Calculated properties

We ran HSE06 on GaAl3HgSb4Te [Pm] and found that its ΔEf is -0.28 eV/atom.

We ran MACE-MPA-0 (machine-learned potential) on SnIn2Pd3Cu3Sb [Pm] and found that its ΔEf is -0.21 eV/atom.

When Mo2WGe6 [Immm] is calculated with optB88-vdW (remark: doubtful: it includes the strain energy of another functional's geometry), the ΔEf is 0.11 eV/atom.

We ran PBEsol on GaRh2YSi [P4/nmm] and found that its ΔEf is -1.01 eV/atom.